| formula | symmetry | case | functional | remark | result |
|---|---|---|---|---|---|
| Ru(0001) surface with a 1/4 ML p(2×2) oxygen adlayer in hcp hollow sites | - | surface Ru atom (bonded to 9 Ru, and to N of the adsorbate; 1.1 Å below the adsorbate-free surface's top heavy atom) beside intact adsorbed NF3, coverage 0.99 per nm² | r2SCAN ΔSCF on r2SCAN+rVV10 geometries | its lab check passed, but had no case like this; at best metastable, as a reacted form is lower | ruthenium 3d5/2 electron binding energy below the Fermi level after calibration against a single experimental peak 279.62 eV; ΔE_B(Ru 3d5/2) relative to the substrate line -0.37 eV; initial-state contribution to the substrate-referenced ruthenium 3d5/2 binding-energy shift -0.39 eV; Ru 3d5/2 final-state shift vs. the substrate line 0.02 eV |
| clean ZrN(100) surface | - | etch step *NH + HCl(g) → Cl (on 1 Zr) + *NH-H (HCl splitting its H-Cl bond; once the site has reacted with 1 HCl), 1.36 nm² cell | r2SCAN+rVV10 | - | q_Bader(Zr, reacting atom) at the TS 2.00 e; q_Bader(N, reacting atom) at the TS -1.73 e; q_Bader(Cl, reacting atom) at the TS -0.49 e; q_Bader(H, reacting atom) at the TS 0.35 e |
| amorphous SiOCN containing 11 atomic percent hydrogen (modeled as Si40O40N18C10H14) | - | one NH3 molecule, at one cell's bottleneck, in a ring of 10 Si, 4 C and 6 O atoms, centred 1.13 Å from the nearest atom of the undisturbed glass, closest contact H to H 1.95 Å | r2SCAN+rVV10 | not checked against measurements; the glass is a bond-switching model | percolation barrier for permeation through the glass, measured from the free gas 0.51 eV; E_TS − E_min for diffusion (TS: highest point of the easiest path through the glass, min: lowest-energy site) 1.16 eV; zero-point energy correction to the permeation barrier 0.10 eV |
| LaFe4P12 | Im-3 | r2SCAN structure | r2SCAN with spin–orbit coupling + Boltzmann transport with a constant relaxation time | the same calculation in r2SCAN missed its lab check on Hall coefficients for a constant mean free path | initial slope dρ_H/dB of the ordinary Hall resistivity at 295 K (negative if electron-like) 11.0 ×10⁻¹⁰ m³/C |
| first transition state in the aqueous cleavage of the Si-N bond of Si(OH)3-NH2 (a cluster model of silicon nitride) by water (helped by NH4⁺) | - | 3 further explicit waters, etchant at 1 mol/L, associative path; at this point: Si-O forms and H transfer | ωB97M-V/SMD//B3LYP-D4 | - | Wiberg index of the scissile Si–N bond to the leaving group 0.44; intrinsic atomic orbital partial charge on the central silicon atom 1.85 e; charge of the departing N atom in the intrinsic atomic orbital basis -0.77 e; bond order (Wiberg) of the nascent Si–O bond 0.35 |
| amorphous HfO2 on amorphous SiO2 | - | O atom (bonded to 1 Si at 1.62 Å and 1 Hf at 1.97 Å with an angle of 132°; 2.4 Å from the defect's centre; 1.5 Å into the amorphous SiO2 from the interface) at interstitial H (charge -1; 2.3 Å into the amorphous SiO2 from the interface) in a stack | HSE06 | one small model of the interface | ground-state IAO charge of O -0.85 e |
| B-substituted GaN in the layered hexagonal phase, kept flat, with B at 25% cation-site occupancy | - | stress-free, one quasi-random Ga36B12N48 cell | HSE06 on r2SCAN+rVV10 geometries | not checked against measurements | ΔE_v relative to wurtzite (anion alignment) -0.02 eV; CBM offset from the wurtzite phase with alignment at the anions -0.48 eV |
| gaseous Au(NH3) | - | name: amminegold | binary-encounter-Bethe (BEB) theory on Hartree-Fock orbitals with an ωB97M-V threshold | not checked against measurements; Hartree-Fock's electronic state may differ from DFT's | total electron impact ionisation cross-section at 8 eV 0.298 Å²; total electron impact ionisation cross-section at 10 eV 0.776 Å²; total electron impact ionisation cross-section at 12 eV 1.43 Å²; total electron impact ionisation cross-section at 15 eV 2.82 Å²; total electron impact ionisation cross-section at 20 eV 4.82 Å²; total electron impact ionisation cross-section at 30 eV 7.53 Å² |
| gas-phase reaction SiI3OCH3 → SiIOCH3 + I2 | - | - | r2SCAN+rVV10//PBE0-D3(BJ) | not checked against measurements | heat of reaction, ΔH, at 298 K 288.9 kJ/mol |
| a-InGaZnO4 | - | O atom (bonded to 3 In and 1 Zn; to 4 In without the defect; 3.52 Å from the defect) at an O vacancy (charge +2; the missing O was bonded to 2 In and 2 Zn; nearest metals Zn at 2.0 Å, In at 2.2 Å, In at 2.5 Å, Zn at 2.6 Å and Ga at 3.1 Å) | r2SCAN | not checked against measurements; a learned potential made the glass; includes a lasting rearrangement of the glass; without the cell's charged background, about 0.2 eV higher per unit of positive charge; with the core hole its sign may differ | initial-state O 1s binding energy relative to the average for oxygen in the defect-free film -0.17 eV; initial-state O 1s core-level shift (CLS) from the same atom's binding energy in the pristine structure -0.17 eV |
| interstitial N2 molecule in a-InGaZnO of composition In:Ga:Zn = 1:3:2 | - | at a site beside a void where it rests at charge 0 as an N2 molecule, with N bonded to no metal, and N bonded to no metal, Fermi level at the conduction band minimum, against N2 gas | DD-PBE0 | a learned potential made the glass; not checked against measurements; without dispersion; one site in one model | defect formation energy, q = 0 1.37 eV |
| HfCl4 adsorbed on bare anatase TiO2(001) | - | coverage 0.78 per nm², intact | RPBE-D3//r2SCAN+rVV10 | not checked against measurements; the real surface's reconstruction is left out; a bond of the surface opens | E_ads (negative for stable adsorption) -2.90 eV |
| gaseous CH2=CHCN | - | name: acrylonitrile | ωB97X-D3(BJ) | - | ZPVE 1.396 eV; harmonic wavenumber of the lowest-frequency vibration 237 1/cm; highest ν_harm 3277 1/cm |
| gas-phase dissociative electron attachment e⁻ + Ni(NMe2) → Ni⁻ + NMe2 | - | - | ωB97M-V//ωB97X-D3(BJ) | not checked against measurements; the double hybrid and the other functionals disagree | thermodynamic threshold (T = 0 K) 1.18 eV |
| gas-phase dissociative electron attachment e⁻ + ZnCl(hmds) → Zn(hmds) + Cl⁻ | - | hmds: bis(trimethylsilyl)amido | ωB97M-V//ωB97X-D3(BJ) | not checked against measurements | thermodynamic threshold (T = 0 K) 1.06 eV |
| β-Si3N4(0001) with 6.0 OH and 6.0 NH per nm² | - | etch step (*N)2(*NH)SiF + HCl(g) → (*N)(*NH)SiClF + *NH (HCl breaking the Si-N back bond (to *N)), 1.50 nm² cell | r2SCAN+rVV10 | the surface is metastable, as it has a lower form | bond length d_Si–Cl in the product for the bond formed in the reaction 2.37 Å; bond length d_N–H in the product for the bond formed in the reaction 1.01 Å |
| bilayer of WSSe (Se-W-S from the bottom) on MoSe2 midway between AbA BcB and AbA CaC stacking | - | sites lettered from the bottom, anions in capitals, strained to a common lattice | r2SCAN+rVV10 | not checked against measurements | ΔE_tot w.r.t. AbA BcB stacking 13.15 meV per unit cell; interlayer distance between facing atomic planes 3.400 Å; potential step (top vacuum minus bottom vacuum) -673.7 mV |
| H-terminated Ge(111) (one H per surface Ge atom) | - | etch step (*Ge)3GeH + HCl(g) → (*Ge)3GeCl + H2(g) (HCl replacing H), 1.25 nm² cell | r2SCAN+rVV10 | this method missed its lab check on barriers | activation energy from the adsorbed state 1.18 eV; barrier height relative to the separated reactants 1.04 eV; E_a,rev (from adsorbed products) 1.81 eV; overall reaction barrier, taken as the greatest climb from any state to a later one on the energy profile including desorption 1.18 eV |
| pristine C54 TiSi2(001) | - | surface Ti atom (bonded to H and 8 Si, and to Ge of the adsorbate; level with the adsorbate-free surface's top heavy atom; one of 2 alike) beside intact adsorbed GeH4, coverage 0.64 per nm² | RPBE ΔSCF on r2SCAN+rVV10 geometries | its lab check passed, but had no case like this; the thin slab distorts; the surface is metastable, as it has a lower form; partly dissociated, with a bond stretched by over 18%; at best metastable, as a reacted form is lower | ΔE_B(Ti 2p3/2) relative to the substrate line 0.57 eV |
| hydroxylated monoclinic HfO2(-111), with 2.3 terminal OH and 2.3 bridging OH per nm² | - | C atom (in C8H20HfN2; bonded to 2 H, N and C; one of 4 alike) of the adsorbed product of the step O-H* + O-Hf(NEt2)3* → (O)2Hf(NEt2)2* + HNEt2 (earlier: Hf(NEt2)4 binds at O-H and loses NEt2 as HNEt2), coverage 0.76 per nm² | r2SCAN ΔSCF on r2SCAN+rVV10 geometries | its lab check passed, but had no case like this; the product may have lower forms | C 1s BE (vs. E_vac of the adsorbate-free surface, one-point calibration to experiment) 290.11 eV |
| isolated Pd atom on suspended defect-free graphene, strained 6% biaxially in tension | - | - | r2SCAN+rVV10 | not checked against measurements | energy barrier for passing through the monolayer from the landing site 5.53 eV |
| tetragonal (P42/nmc) ZrO2 with Ga on 6.25% of the cation sites and compensating vacancies on 1.56% of the O sites | - | stress-free, one quasi-random Zr30Ga2O63 cell | HSE06 on r2SCAN+rVV10 geometries | the same calculation in r2SCAN+rVV10 missed its lab check | total energy relative to the ferroelectric orthorhombic phase (Pca21) 1.4 meV per formula unit |
| surface reaction SiF(ads) → F(ads) + Si(ads) on W(110) | - | - | optB88-vdW//rev-vdW-DF2 | the same calculation in rev-vdW-DF2 missed its lab check | intrinsic activation energy of the surface step, from the adsorbed reactant 0.95 eV |
| Pca2₁ ZrO2 with 6.25% Sc on cation sites, compensated by vacancies on 1.56% of O sites | - | stress-free, one quasi-random Zr30Sc2O63 cell, uniform polarization reversal with oxygen crossing the cation planes, through Pbcm | r2SCAN+rVV10 | this method missed its lab check; real films switch at far lower fields | intrinsic switching field from the maximum slope of the energy path, forward 14.7 MV/cm; intrinsic switching field from the maximum slope of the energy path, backward 14.4 MV/cm |
| bare (111) face of copper | - | reaction MoCl5 → MoCl4* + Cl* at a full inhibitor layer of butylphosphonic acid (bound by BuPO3H2 → PC4H10O3* + ½ H2; 5.4 per nm²), less one molecule per cell,, 1.48 nm² cell, gas at 10 Pa | transition-state theory on r2SCAN+rVV10 | not checked against measurements; each molecule is taken to wait as the bound ion; from a constrained structure, not a true saddle; the adsorbed precursor is ionized, so this holds only at about one per cell; the inhibitors move aside, over an unknown barrier; the reference layer relaxed to a lower form; the top may be a constrained point on the way into the layer; with estimated vibrations | k_B T² d ln k/dT for the reaction from the adsorbed state at 400 °C 1.33 eV; log10 of the pre-exponential factor for the reaction from the adsorbed state in s⁻¹ at 400 °C 13.1; log10 of the forward rate constant from the adsorbed state (s⁻¹) at 400 °C 3.2; log10 of the site-normalized forward reaction rate in s⁻¹ at 400 °C, treating the reaction as irreversible 0.0 |
| amorphous oxide of In and Ga in the atomic ratio 1:1 | - | O atom (bonded to 2 In and 2 Ga; to 1 In and 2 Ga without the defect; 3.30 Å from the defect) at an O vacancy (charge 0; the missing O was bonded to 2 In and 1 Ga; nearest metals In at 1.8 Å, In at 2.3 Å, Ga at 3.0 Å, Ga at 3.1 Å and Ga at 3.3 Å) | HSE06 on r2SCAN geometries | such values missed their lab check; a learned potential made the glass; the sign means little, as η is near 1 | ¹⁷O QCC (C_Q) -1.41 MHz |
| reaction Al(N(CH3)2)(acac)* → Al(acac)* + N(CH3)2* on Al-terminated RuAl(100) | - | acac: acetylacetonate | optB88-vdW//rev-vdW-DF2 | this method puts whole depositions too far uphill | ΔE_rxn (species adsorbed separately) 0.87 eV |
| CH3NHCHCH2/CoSi(100) with mixed Co/Si termination | - | - | r2SCAN+rVV10//rev-vdW-DF2 | the same calculation in rev-vdW-DF2 missed its lab check; the slab's lower magnetic state isn't used | adsorption energy (negative values indicate binding) -2.03 eV; formation energy E_f with respect to gaseous CH4, NH3 and H2 2.03 eV |
| dication [Co(C5H7O2)(H2O)4]²⁺ in water | - | octahedral, quintet, ligand bound by 2 carbonyl O; ligand, in any protonation state: acetylacetonate | B3LYP-D4/C-PCM with no outer waters | a ligand is largely a radical, so the oxidation state is only formal | bond length from Co to the ligand's carbonyl O 2.071 Å; shortest cobalt–water bond length 2.103 Å; greatest cobalt–oxygen bond length to an aqua ligand 2.122 Å |
| GaSb | F-43m | antiphase boundary with (110) as its boundary plane, with 10×10²⁰ free electrons per cm³ | r2SCAN | not checked against measurements | fault energy per unit area 183 mJ/m² |
| Pca2₁ Hf0.5Zr0.5O2 with 6.25% Al on cation sites, compensated by vacancies on 1.56% of O sites | - | stress-free, one quasi-random Hf15Zr15Al2O63 cell, uniform polarization reversal with the polar and spacer layers swapping roles | HSE06 on r2SCAN+rVV10 geometries | not checked against measurements | switching barrier E_b 40.6 meV per formula unit |
| amorphous Al2O3 with 7.2 OH per 100 Å² of surface | - | reaction O-[C4H11Si]* + MoCl5 → O-MoCl4* + [C4H11Si]Cl at a full inhibitor layer of butylsilane (bound by SiH3(nBu) + H* → SiC4H11* + H2; 2.7 per nm²), 1.11 nm² cell, gas at 10 Pa | transition-state theory on HSE06-D3(BJ)//r2SCAN+rVV10 | not checked against measurements; an unconfirmed saddle; one patch of a glass that a learned potential made; the slab has a lower form; with estimated vibrations | k_B T² d ln k/dT for the reaction from the adsorbed state at 400 °C 0.64 eV; log10 of the forward rate constant from the adsorbed state (s⁻¹) at 400 °C 8.4; log10 of the backward rate constant (s⁻¹) at 400 °C 8.2; log10 of the reactive sticking probability at 400 °C -1.4 |